DFT results

compound, symmetry, method, result
AgSbP₂Se₆, P2₁, "at 0 K, r2SCAN+rVV10", largest clamped electro-optic coefficient 19.99 pm/V; maximum clamped electro-optic figure of merit n³r 637.0 pm/V; largest clamped electro-optic figure of merit n³r/ε with ε along the field 23.18 pm/V
AgCsI₂, Cmc2₁, "at 0 K, r2SCAN", largest clamped electro-optic coefficient 3.38 pm/V; largest product of refractive index cubed and clamped Pockels coefficient 24.5 pm/V; largest clamped electro-optic figure of merit n³r/ε with ε along the field 2.05 pm/V
BiBaO₂I, I4mm, "at 0 K, r2SCAN+rVV10", largest clamped electro-optic coefficient 9.11 pm/V; largest product of refractive index cubed and clamped Pockels coefficient 102.5 pm/V; n³r^S/ε in the optimum orientation (ε ∥ applied field) 5.80 pm/V
TiBa₂OF₆, Cc, "at 0 K, r2SCAN", largest clamped electro-optic coefficient 24.17 pm/V; maximum clamped electro-optic figure of merit n³r 130.2 pm/V; largest clamped electro-optic figure of merit n³r/ε with ε along the field 10.02 pm/V
Mo(PO4)N, Cmc21, "at 0 K, r2SCAN", largest clamped electro-optic coefficient 32.47 pm/V; maximum clamped electro-optic figure of merit n³r 394.5 pm/V; largest clamped electro-optic figure of merit n³r/ε with ε along the field 25.86 pm/V
CsNaH2S2, I4/m, "at 0 K, the Pockels tensor", largest clamped electro-optic coefficient 0.00 pm/V; n³r^S/ε in the optimum orientation (ε ∥ applied field) 0.00 pm/V; largest product of refractive index cubed and clamped Pockels coefficient 0.00 pm/V
CsAuI₄O₁₂, C2, "at 0 K, r2SCAN", largest clamped electro-optic coefficient 16.27 pm/V; largest product of refractive index cubed and clamped Pockels coefficient 109.7 pm/V; n³r^S/ε in the optimum orientation (ε ∥ applied field) 11.62 pm/V
NaSbP₂Se₆, P2₁, "at 0 K, r2SCAN", largest clamped electro-optic coefficient 13.63 pm/V; largest product of refractive index cubed and clamped Pockels coefficient 254.0 pm/V; largest clamped electro-optic figure of merit n³r/ε with ε along the field 20.46 pm/V
NbNaOCl₄, C2, "at 0 K, r2SCAN+rVV10", largest clamped electro-optic coefficient 14.02 pm/V; largest product of refractive index cubed and clamped Pockels coefficient 84.9 pm/V; n³r^S/ε in the optimum orientation (ε ∥ applied field) 13.84 pm/V
LaBiO2S, P3m1, "at 0 K, r2SCAN", largest clamped electro-optic coefficient 10.07 pm/V; maximum clamped electro-optic figure of merit n³r 170.5 pm/V; largest clamped electro-optic figure of merit n³r/ε with ε along the field 4.81 pm/V
Ag₂KPS₄, I4̄2m, "at 0 K, r2SCAN", largest clamped electro-optic coefficient 4.93 pm/V; largest clamped electro-optic figure of merit n³r/ε with ε along the field 6.56 pm/V; maximum clamped electro-optic figure of merit n³r 60.5 pm/V
LaCsP₄O₁₂, P2₁, "at 0 K, r2SCAN", largest clamped electro-optic coefficient 1.86 pm/V; largest clamped electro-optic figure of merit n³r/ε with ε along the field 0.94 pm/V; maximum clamped electro-optic figure of merit n³r 7.0 pm/V
SrTiGeO5, Cc, "at 0 K, r2SCAN", largest clamped electro-optic coefficient 64.48 pm/V; maximum clamped electro-optic figure of merit n³r 652.7 pm/V; largest clamped electro-optic figure of merit n³r/ε with ε along the field 14.13 pm/V
Ca₂AgKCl₆, R3, "at 0 K, r2SCAN+rVV10", largest clamped electro-optic coefficient 1.63 pm/V; largest product of refractive index cubed and clamped Pockels coefficient 7.6 pm/V; n³r^S/ε in the optimum orientation (ε ∥ applied field) 1.22 pm/V
NaScRuH6, F-43m, "at 0 K, r2SCAN", largest clamped electro-optic coefficient 15.33 pm/V; largest product of refractive index cubed and clamped Pockels coefficient 218.4 pm/V; n³r^S/ε in the optimum orientation (ε ∥ applied field) 12.15 pm/V
GaTeCl, P63mc, "at 0 K, r2SCAN+rVV10", largest clamped electro-optic coefficient 3.18 pm/V; largest product of refractive index cubed and clamped Pockels coefficient 36.9 pm/V; n³r^S/ε in the optimum orientation (ε ∥ applied field) 4.41 pm/V